Calculated properties

cubic TiC (titanium monocarbide) (space group #225), chlorine trapped by the carbon vacancy, 6 Ti and 12 C around the chlorine atom
functional: RPBE on rescaled r²SCAN geometries
remark: not checked against measurements; the lowest interstitial has a host atom off its site, which may take a high barrier to reach
binding energy of interstitial chlorine to the vacancy excluding ZPE (positive for attraction): 3.50 eV
zero-point-corrected vacancy binding energy E_bind of interstitial Cl (ZPE from r2SCAN, positive when binding is favorable): 3.50 eV

hexagonal HfB2 (hafnium diboride) (space group #191), chlorine trapped by the hafnium vacancy, 4 B and 2 Hf around the chlorine atom
functional: r²SCAN+rVV10 on rescaled r²SCAN geometries
remark: not checked against measurements
binding energy of interstitial chlorine to the vacancy excluding ZPE (positive for attraction): 7.73 eV
zero-point-corrected vacancy binding energy E_bind of interstitial Cl (ZPE from r2SCAN, positive when binding is favorable): 7.78 eV

trigonal Ta2C (tantalum hemicarbide) (space group #164), chlorine trapped by the tantalum vacancy, 3 Ta and 3 C around the chlorine atom
functional: r²SCAN+rVV10 on rescaled r²SCAN geometries
remark: not checked against measurements; the lowest interstitial has a host atom off its site, which may take a high barrier to reach; in the undisturbed crystal it would dissolve less, bind to vacancies more strongly and perhaps move faster
binding energy of interstitial chlorine to the vacancy excluding ZPE (positive for attraction): 6.07 eV
zero-point-corrected vacancy binding energy E_bind of interstitial Cl (ZPE from r2SCAN, positive when binding is favorable): 6.08 eV